With HSE06 hybrid DFT, we obtain for Ca on Y's site next to Ge on Y's site in cubic Y2O3 (space group Ia-3) (charge +2, spin 1, on the Y site with 6 O at a mean 2.28 Å and the Y site with 6 O at a mean 2.28 Å, about C1 symmetry) a spin population summed over all Ca atoms of 0.00 electrons, a spin population summed over all Ge atoms of -0.01 electrons, a spin population summed over all O atoms of 2.06 electrons and a spin population summed over all Y atoms of -0.05 electrons.